Calculated properties

Sn3 Te4 (R-3m), (0001) in-plane biaxial strain of +0.75% / r2SCAN+rVV10 / relative change in the (0001) interplanar spacing: -0.688 %